DFT-LDA gives Sn7Ge3Si2 (P3m1) a calculated electronic band gap of 0.0 eV.
HSE06 hybrid DFT predicts that PdRh2 (P-3m1) has a calculated electronic band gap of 0.0 eV.
mBEEF gives Ga2Al2N3As (Cmm2) (on the lattice of Ga2Al2N3P) (remark: doubtful: the gap is so narrow that the bands may be crossed or inverted) a calculated electronic band gap of 0.0 eV.
DFT (PBEsol) gives Cd4SSe2Te (P2/m) a calculated electronic band gap of 0.0 eV.